Computed values

formula	symmetry	case	theory	remark	¹⁸³W Fermi contact coupling a_iso [MHz]
monoclinic HfO2	P21/c	C on O's site next to W on Hf's site, charge +1, spin 1/2, on the O site with 4 Hf at a mean 2.20 Å, about C1 symmetry, nucleus: W with 6 O at 1.89 to 2.25 Å and 1 C at 1.91 Å, part of the defect, 1.91 Å from the atom with the most spin	PBEsol on HSE06 geometries	transition-metal guests' couplings missed their lab check; this charge is never the stable one; the PAW potential made test molecules' isotropic parts too large; the isotropic part lacks core polarization	-19.7